* C on Si's site with added H near the interface of SiO2 on 4H-SiC(11-20), 2.3 Å into the 4H-SiC from interface 1: HSE06 (remark: one site in one model; shallow levels aren't counted; its depth differs with its charge) equilibrium charge state for EF = E_VBM of 4H-SiC 1 e, stable defect charge in the n-type limit (EF = E_CBM) of 4H-SiC -1 e